Calculated properties

Calculations on MgZnO2 [P3m1] with DFT-PBE yield a lowest zone-centre optic mode frequency (negative when imaginary) of 129.5 cm-1, an average ε∞ of 3.767 and an isotropically averaged refractive index n(λ → ∞) of 1.941.
Calculations on In2AlP3 [P3m1] with r2SCAN+rVV10 yield a mean atomic volume of 24 Å^3/atom.
Calculations on a free-standing 2D crystal of NiCoBr₄ (+2.25% biaxial strain in its plane) with LDA+U yield a maximum local spin moment of 2.653 μ_B.
Calculations on Lu2Si3N4O3 [P-421m] with MACE-MPA-0 (machine-learned potential) yield a bulk elastic modulus of 154 GPa.
Calculations on CuS [P63mc] with r2SCAN+D3(BJ) yield a density of states within about 0.2 eV of the Fermi energy of 0.734 states/eV per atom, a ⟨vF⟩ of 4.544 10⁵ m/s and a relative energy E_rel (reference: P63/mmc structure) of 37.38 meV atom⁻¹.
Calculations on Ag₂Sc [P6/mmm] (at 3 GPa) with AM05 yield a density of states within about 0.2 eV of the Fermi energy of 0.930 states/eV per atom and a ⟨vF⟩ of 4.140 10⁵ m/s.
With PET-OMat-S (machine-learned potential), we obtain for TaP [P-6m2] (at 10 GPa) a mean atomic volume of 15 Å^3/atom.
With r2SCAN+D3(BJ), we obtain for zinc-blende GaN [F-43m] a calculated band gap of 2.2 eV. Measurements on it find a band gap of 3.23 eV (zincblende, direct, modulated photoreflectance).